Calculated properties

With ωB97M-V/SMD//B3LYP-D4, we obtain for Si-H bond oxidation by H2SO5 in aqueous solution (Si cluster model Si(SiH3)2(OH)-H) (microsolvated by 3 additional waters, 1 M etchant with its components preassociated, oxidation via a stepwise route) (remark: this method missed its lab check) a ΔE‡_elec(gas) contribution to ΔG‡ (25 °C) of 23.7 kJ/mol, an implicit-solvent correction to the activation free energy at 25 °C of 46.7 kJ/mol, a contribution of the zero-point energy change to the free energy of activation at 25 °C of -2.2 kJ/mol, a thermal contribution to the activation enthalpy (excluding zero-point energy) at 25 °C of 1.6 kJ/mol and an entropic contribution (−TΔS‡) to the Gibbs free energy of activation at 25 °C of 49.7 kJ/mol. With r2SCAN meta-GGA, we obtain for the molecular N2 interstitial defect in amorphous InZnO (In/Zn = 1/5) (adjacent to a void, where the 0 charge state is an intact N2 molecule with one N coordinated to no cation and the other to Zn at 2.23 Å, EF at the conduction band edge, with respect to gaseous N2) (remark: a learned potential made the glass; not checked against measurements; without dispersion; one site in one model; includes a lasting rearrangement of the glass) an E_f (q = 0) of 0.86 eV. With r2SCAN+rVV10, we obtain for the reaction Se-Se + HBr → Se-Br + H-Se of one molecule with one Se-Se bond in amorphous GeSe2 (at one 2.36 Å bond picked as typical, with the attacked Se bonded to 1 Ge and 1 Se, and the leaving Se to 1 Se and 1 Ge at an angle of 101° to the bond) (remark: this method missed its lab check on reaction energies; a learned potential made the glass) a reaction energy relative to the gas-phase molecule and the pristine glass (negative = exothermic) of 0.32 eV. With HSE06 on r2SCAN geometries, we obtain for a Zn atom (bonded to 4 O; to 5 O without the defect; 3.59 Å from the defect) at an O vacancy holding two H (charge 0; as two H on metals; the missing O was bonded to 1 Ga and 3 Zn; nearest metals Ga at 1.7 Å, Zn at 2.2 Å, Zn at 2.4 Å, Zn at 2.5 Å and Zn at 3.3 Å) in amorphous gallium zinc oxide with an atomic Ga:Zn ratio of 1:2 (remark: such values missed their lab check; a learned potential made the glass; includes a lasting rearrangement of the glass) a QCC C_Q for Zn-67 of -19.4 MHz. With LAK on r2SCAN geometries, we obtain for an O atom (bonded to 2 In and 2 Zn; 2.93 Å from the defect) at interstitial H (charge -1; as a hydroxyl; nearest metals In at 2.6 Å, Zn at 2.6 Å, Zn at 2.6 Å, In at 2.7 Å and In at 2.8 Å) in a-InGaZnO (In:Ga:Zn = 2:1:2) (remark: such values missed their lab check; a learned potential made the glass; it may ionize in a larger cell; metals trap two of the electrons, and in HSE06 such forms are almost never as stable as charge +1) a ¹⁷O quadrupolar coupling constant C_Q of 1.93 MHz. With r2SCAN on HSE06 geometries, we obtain for a defect pair of a germanium atom occupying a silicon lattice site and a tin atom occupying a silicon lattice site in low quartz (O2Si) (charge -1, spin 1/2, about C1 symmetry, nucleus: O with 1 Ge at 1.71 Å and 1 Sn at 2.08 Å, 2.08 Å from the atom with the most spin) (remark: a lower, rearranged state exists; in a test radical the isotropic part was over 25% off the all-electron value) a Fermi contact hyperfine coupling a_iso of ¹⁷O of -126 MHz and an anisotropic part b of the ¹⁷O hyperfine interaction (A∥ = a_iso + 2b) of -39.1 MHz. With CCSD(T)//ωB97X-D3(BJ), we obtain for the gas-phase protolysis TiFI3 + HF → TiF2I2 + HI (remark: the same calculation in ωB97M-V missed its lab check on activation energies; its basis overbinds saddles with such heavy atoms, so the barrier is probably too low) a 298 K activation enthalpy for the singlet channel measured from the separated-reactant asymptote of 41.3 kJ/mol. Calculations on Si3Ge (space group P-4m2) in which Zn replaces 2.08% of the Si atoms (7.5×10²⁰ cm⁻³) (ordered alloy, charge-neutral dopants repeated periodically, Si_2Ge_2-coordinated site, cell at the pristine-host r2SCAN lattice, site symmetry mm2 (C2v), spin-orbit omitted) with TASK on r2SCAN geometries (remark: not checked against measurements; another form is close in energy, and other methods may prefer it) yield a VBM position above EF in the charged, jellium-compensated undoped cell with the same hole count of 0.476 eV. Calculations on the band of the wag of AsH2 bonded to Si (one mode per cell) at the reacting site after the step AsH3(g) → AsH2* + H* (at two bonded surface atoms (bare Si and bare Si)) on otherwise H-terminated Si(110) (1.3 nm² per periodic cell) with DFT (PBEsol) (remark: not checked against measurements; the product may have lower forms) yield an IR intensity per cell with the field normal to the surface of 3.3 km/mol. With rev-vdW-DF2, we obtain for the reaction AlH(N(CH3)2)* → AlH* + N(CH3)2* on Al/Cu-terminated θ-CuAl2(101) (remark: this method puts whole depositions too far uphill) a ΔEr (each adsorbed species calculated separately) of 0.22 eV. With r2SCAN meta-GGA, we obtain for N4Si3 [P31c, no. 159] (α-Si3N4-type structure, sheared in the [0001] direction on (11-20) planes, other five stress components relaxed) (remark: the indices depend on the axes' setting, which may be turned 180° about c from the usual one) a volumetric strain at a shear strain of 1.4% of 0.0 %, a volumetric strain at a shear strain of 3.5% of 0.0 %, a volumetric strain at a shear strain of 7% of -0.1 %, a volumetric strain at a shear strain of 10.5% of -0.2 %, a volumetric strain at a shear strain of 14% of -0.4 % and a volumetric strain at a shear strain of 17.5% of -0.6 %. With DFT-LDA, we obtain for Ga,P co-doped antipolar orthorhombic Pbca HfO2 with 9.38% Ga and 9.38% P on the cation sites (cell and ions relaxed to zero stress, single Hf26Ga3P3O64 SQS cell) (remark: not checked against measurements) a smallest of the three pseudocubic lattice parameters of 4.910 angstrom, an intermediate pseudocubic lattice parameter of 5.044 angstrom and a long-axis lattice parameter of the pseudocubic cell of 5.142 angstrom. With ωB97M-V/SMD//B3LYP-D4 with no outer waters, we obtain for the aqueous conversion of [Co(C2H3O2)(OH)(H2O)4]⁺ (octahedral, singlet, ligand bound by 1 carboxyl O) to [Co(C2H3O2)(OH)(H2O)3]⁺ (octahedral, quintet, ligand bound by 2 carboxyl O) (balanced by liquid water; ligand, in any protonation state: acetate) (remark: not checked against measurements) a standard free energy change ΔG° at 25 °C of 13.3 kJ/mol. With HSE06 ΔSCF on r2SCAN+rVV10 geometries, we obtain for a Nb atom (bonded to 5 Cl, and to O of the surface) of intact adsorbed NbCl5 on hydroxylated monoclinic HfO2(-111) surface (2.3 terminal OH/nm², 2.3 bridging OH/nm²) (adsorbed at an areal density of 0.76/nm²) (remark: its lab check passed, but had no case like this; its calibration, in a metal, may not carry over; a bond of the surface opens; less sure, as electrons probably drifted into a level that the hole pulls down; less sure for a transition metal in a compound) a Nb 3d5/2 core ionization energy (relative to the vacuum level of the surface with no adsorbate, calibrated using one experimental peak) of 212.90 eV. Calculations on a parallel bilayer of H-WTe2 in AbA BcB stacking (sites lettered from the bottom, anions in capitals) with rev-vdW-DF2 (remark: not checked against measurements) yield a potential step (top vacuum minus bottom vacuum) of -56.3 mV, an interlayer shear phonon frequency with the layers treated as rigid of 14.1 cm-1, an ω_LBM (rigid layers) of 22.0 cm-1, a valence band splitting at the K point (top two bands) of 71 meV and a difference in mean electrostatic potential at the atomic sites (upper layer minus lower) of -53.8 mV. Calculations on a defect pair of substitutional silicon and a lattice vacancy in C [Fd-3m, no. 227] (charge 0, spin 1, about D3d symmetry, nucleus: C with 4 C at 1.54 to 1.56 Å, 2.49 Å from the atom with the most spin, mean of 6 alike) with r2SCAN on HSE06 geometries (remark: in a test radical the isotropic part was over 25% off the all-electron value) yield a ¹³C Fermi contact term a of 4.17 MHz and a b(¹³C) (where A∥ = a + 2b) of 1.14 MHz. With r2SCAN+rVV10//rev-vdW-DF2, we obtain for CHCHCHCHC* on TiSi2(131) (C54 phase, Si/Ti termination, cell with a < b < c) (remark: the same calculation in rev-vdW-DF2 missed its lab check) a ΔE_form (ref. CH4(g) and H2(g)) of 5.35 eV. Calculations on the reaction Al(Me-amd)(C2H5)* → Al(Me-amd)* + C2H5* on Al-terminated Ni2Al3(10-11) (Me-amd: N,N'-dimethylacetamidinate) with r2SCAN+rVV10//rev-vdW-DF2 (remark: the same calculation in rev-vdW-DF2 missed its lab check; the barrier may be far too high, as the top wasn't joined to the reactant; no saddle, as the path falls straight to the products) yield a peak energy of the proposed reaction pathway with respect to the adsorbed reactant of 1.45 eV. Calculations on a V_O–F pair near the monoclinic HfO2(001)/amorphous SiO2 heterointerface (depth in a-SiO2 = 0.6 Å, relative to interface 1) with HSE06 hybrid DFT (remark: one site in one model; includes a wider rearrangement of the stack; its depth differs with its charge; not checked against measurements) yield an energy released on binding a free F atom, with the defect in charge state -1 both before and after of 5.61 eV and a binding energy (positive if bound) relative to a free F atom (Fermi level at the CBM of monoclinic HfO2) of 5.61 eV. Calculations on the gas-phase dissociative ionization e⁻ + GeCl2(PMe3) → GeCl(PMe3) + Cl⁺ + 2 e⁻ with CCSD(T)//ωB97X-D3(BJ) (remark: not checked against measurements) yield a thermodynamic threshold (T = 0 K) of 16.85 eV. Calculations on the Pt(acac)* + O* ⟶ Pt* + CH3C(O)2CHC(CH3)O* step on Pt(111) (acac: acetylacetonate) with rev-vdW-DF2 (remark: this method puts whole depositions too far uphill) yield a ΔEr (each adsorbed species calculated separately) of 0.81 eV. With r2SCAN with HSE06 band edges, we obtain for Pb on In's site in wurtzite InN [P63mc] (with the pure elements as reservoirs) (remark: an unsure finite-size correction; not checked against measurements) an E_form (EF at midgap) of 0.69 eV and a defect charge state q (EF at midgap) of 1 e. With r2SCAN ΔSCF, we obtain for a Ga atom (neighbours O at 1.83, 1.89, 1.95 and 2.08 Å; H at 1.79 Å; nearest metal In at 3.06 Å; 1.79 Å from the defect) at an O vacancy holding one H (charge +1; as H on metal; the missing O was bonded to 1 In, 1 Ga and 1 Zn; nearest metals Ga at 1.8 Å, In at 2.1 Å, Zn at 2.3 Å, Ga at 3.1 Å and In at 3.7 Å) in a-InGaZnO (In:Ga:Zn = 3:2:1) (remark: not checked against measurements; a learned potential made the glass; without the cell's charged background, about 0.2 eV higher per unit of positive charge) a Ga 2p chemical shift in binding energy, referenced to the average of all Ga sites in the defect-free film of 0.43 eV. With r2SCAN on HSE06 geometries, we obtain for a defect pair of a fluorine atom occupying an oxygen lattice site and a silicon atom occupying a zirconium lattice site in m-O2Zr (charge 0, spin 1/2, on the O site with 4 Zr at a mean 2.21 Å, about C1 symmetry, nucleus: O with 1 Si at 1.68 Å and 2 Zr at 2.15 Å, 1.68 Å from the atom with the most spin) (remark: this charge is never the stable one) a nuclear quadrupole coupling constant of ¹⁷O of 2.13 MHz and a Voronoi spin population of the atom of 0.044 electrons. Calculations on near-surface outward diffusion of atomic F in the Si-terminated TaSi2(10-12) slab (subsurface (up to 2.15 Å deep) → surface, most stable site of each, for the weakest-bound F at 9.8 atoms/nm² (10/cell), others still adsorbed) with BEEF-vdW on rescaled rev-vdW-DF2 geometries (remark: not checked against measurements; the layer reconstructs the surface, and other reconstructions may be lower; metastable, as a structure with a displaced host atom lies over 1 eV lower; the saddle leads to a state with another adatom moved) yield a ZPE-uncorrected overall barrier of 0.16 eV. Calculations on regular Si–O bond near the interface between amorphous SiO2 and amorphous La2O3 on top of it (2.7 Å into the amorphous SiO2 from interface 1, total charge 0, reaction: among the atoms of Si-O + HF, a step that breaks La-F, La-O, La-O, La-O, La-F, O-Si and O-H and forms La-O, La-O, La-O, La-O, La-H, O-H and Si-F) with HISS (remark: one path at one site in one model; a more direct path may be much lower; may include a change elsewhere in the stack; the top is that of the reactants' approach, before the bond breaks; not checked against measurements) yield an energy barrier from the initial state to the transition state of 0.98 eV and an activation energy of the reverse reaction of 0.48 eV. Calculations on the removal of one surface atom as H2O(g) on initially clean bixbyite Y2O3(111) after adsorption of 9.3 HCl/nm² (1.94 nm² slab cell) with r2SCAN+rVV10 (remark: not checked against measurements; a rebuilt layer, which a real surface needn't reach; an upper bound) yield a removal energy at the easiest site found, with any ligands taken from the surface of 0.90 eV. With optB88-vdW on rev-vdW-DF2 geometries, we obtain for an ordered monolayer of the thiol C12H26S (R-SH → RS* + ½ H2, R = dodecyl) on clean aluminum (111) surface (grafting density 4.84 molecules/nm², 1 per simulation cell) (remark: not checked against measurements; noisy by about 0.05 eV) a work function of the unfunctionalized surface of 4.26 eV. With r2SCAN on r2SCAN+rVV10 geometries, we obtain for the reaction Si-CH3 + CH3OH → Si-OCH3 + CH4 of one molecule with one Si-CH3 bond in carbon-doped oxide (SiCOH) with one CH3 for every three Si (amorphous Si30C10O55H30 model) (single typical site: bond length 1.84 Å, Si under attack with 3 O and 1 C neighbors, departing C with 3 H and 1 Si neighbors and angles to the bond of 109°, 111° and 112°) (remark: not checked against measurements; the glass is a bond-switching model) a pre-reaction complex (PRC) formation energy from the free gas molecule and the empty glass host of -0.11 eV. Calculations on the band of the bend of NH bonded to Al and Hf (mixed with the Al-N stretch of NH2 bonded to Al; the lower in wavenumber of 2 such; one mode per cell) at the reacting site after the step N-H* + HfCl4 → N-HfCl3* + HCl on AlN(10-10) with all Al on-top sites singly occupied by NH2 and all N on-top sites by H (0.9 nm² per periodic cell) with r2SCAN+rVV10 (remark: not checked against measurements; noisy force constants; the product may have lower forms) yield an IR intensity per cell with the field normal to the surface of 0.1 km/mol. Calculations on As on Si's site next to Be on Si's site in 4H-SiC [P63mc] (4H polytype, charge 0, spin 1/2, on the hexagonal site of Si and the quasi-cubic site of Si, about C1 symmetry, nucleus: As with 4 C at 1.89 to 1.94 Å, part of the defect, 4.51 Å from the atom with the most spin) with PBEsol on HSE06 geometries (remark: the isotropic part lacks core polarization; in a test radical the isotropic part was over 25% off the all-electron value) yield an isotropic hyperfine coupling to arsenic-75 of 0.40 MHz and a ⁷⁵As anisotropic hyperfine constant b (A∥ = a + 2b) of 1.22 MHz. With r2SCAN meta-GGA, we obtain for Mn substituting for Co at the Σ9 (221)[1-10] symmetric tilt grain boundary in fluorite CoSi2 (substituting on the most compressed Co site, one solute atom per 1.27 nm²) (remark: not checked against measurements; a lower, rearranged form isn't counted) an energy change on moving the solute from a substitutional site in bulk CoSi2 to the segregation site of -0.19 eV.